DFT results

Task: estimate the PBEsol ΔSCF on r2SCAN geometries result for a vacancy on the indium sublattice paired with a hydrogen interstitial defect (V<sub>In</sub>–H<sub>i</sub>) in InP (indium monophosphide) (charge -2, atom: P with 1 H at 1.42 Å and 3 In at 2.56 Å, 1.4 Å from the defect) (remark: such values missed their lab check, which had only other elements; one k-point can split like atoms by about 0.3 eV).
Answer: core-level P 2p binding-energy shift (relative to the perfect crystal) -0.03 eV

Task: estimate the HSE06 ΔSCF on r2SCAN geometries result for phosphorus at the silicon position paired with a vacancy on the carbon sublattice (P<sub>Si</sub>–V<sub>C</sub>) in 4H-carborundum (4H polytype, charge -1, on the C site with 4 Si at 1.89 Å and the Si site with 4 C at 1.89 to 1.90 Å, atom: P with 3 C at 1.86 to 1.88 Å, part of the defect) (remark: such values missed their lab check, which had only other elements).
Answer: core-level P 2p binding-energy shift (relative to P on Si's site at charge +1) -2.56 eV